{"formula": "B₄C", "sg": "No. 8", "case": "interstitial silver (Agᵢ)", "xc": "DD-RSH-CAM", "nearest-neighbor Ag-B distance (charge state +1) [Å]": 2.00, "nearest-neighbor Ag-B distance (charge state -1) [Å]": 2.02}